Calculated properties

TiNbGe [I4/mmm, No. 139], (001) surface, 14.2 Å thin film; vdW-DF2 (remark: doubtful: it includes the strain energy of another functional's geometry); surface energy per unit area: 1.30 J m⁻²
Rh2In3, (0001)-oriented film, ~11 Å thick; DFT-HSE06; density of states N(E) averaged over approximately E_F ± 0.2 eV: 0.444 states/eV per atom